We ran rSCAN on Tl2ZrCl4Br2 (C2/m) (remark: doubtful: it includes the strain energy of another functional's geometry) and found that its formation energy from the elements is -1.67 eV per atom.